- a-In-Ga-O (cation ratio In:Ga = 1:5), Ga atom (bonded to 4 O; 3.65 Å from the defect) at interstitial H (charge -1; as H on metal; nearest metals Ga at 1.6 Å, In at 2.3 Å, Ga at 3.0 Å, In at 3.1 Å and Ga at 3.2 Å): r2SCAN (remark: such values missed their lab check; a learned potential made the glass; usually not the lowest form at this charge) quadrupole coupling C_Q of ⁷¹Ga -18.2 MHz, field-gradient asymmetry η 0.64
- amorphous Ga-Zn oxide (Ga:Zn = 1:1), Ga atom (bonded to 4 O; to 5 O without the defect; 2.33 Å from the defect) at interstitial H (charge +1; as a hydroxyl; nearest metals Ga at 2.3 Å, Ga at 2.3 Å, Zn at 2.4 Å, Ga at 2.7 Å and Zn at 3.0 Å): r2SCAN (remark: such values missed their lab check; a learned potential made the glass; includes a lasting rearrangement of the glass) quadrupole coupling C_Q of ⁷¹Ga 25.1 MHz, field-gradient asymmetry η 0.67
- Ga2O3 in the amorphous phase, Ga atom (bonded to 4 O; 3.56 Å from the defect) at interstitial H (charge +1; as a hydroxyl; nearest metals Ga at 2.4 Å, Ga at 2.5 Å, Ga at 2.8 Å, Ga at 3.0 Å and Ga at 3.1 Å): HSE06 on r2SCAN geometries (remark: such values missed their lab check; a learned potential made the glass; includes a lasting rearrangement of the glass) quadrupole coupling C_Q of ⁷¹Ga 22.7 MHz
- amorphous In-Ga oxide (In:Ga = 1:2), Ga atom (bonded to 4 O; 3.59 Å from the defect) at an O vacancy (charge 0; the missing O was bonded to 2 In and 1 Ga; nearest metals Ga at 1.6 Å, In at 1.7 Å, In at 2.7 Å, In at 2.9 Å and Ga at 3.4 Å): r2SCAN (remark: such values missed their lab check; a learned potential made the glass) quadrupole coupling C_Q of ⁷¹Ga -6.8 MHz, field-gradient asymmetry η 0.13